First-principles data

Calculations on an O atom (neighbours Ga at 1.83 Å (which has 4 O), Zn at 1.93 Å (4 O), Zn at 1.95 Å (4 O)) in amorphous InGaZnO4 of low density (5.24 g/cm³) (defect-free, quenched sample 8, 1 eV broadening, energy scale calibrated to ZnO's measured peak) with LAK with a full core hole on r²SCAN geometries (remark: such values missed their lab check; a learned potential made the glass) yield an onset of the O K-edge absorption (where the cross-section reaches 0.25 Mb) of 532.19 eV, a centroid of the O K-edge absorption (over 528 to 548 eV) of 538.51 eV, a peak energy of the O K-edge absorption (1st of 2 peaks) of 534.6 eV and a peak energy of the O K-edge absorption (2nd of 2 peaks) of 546.0 eV.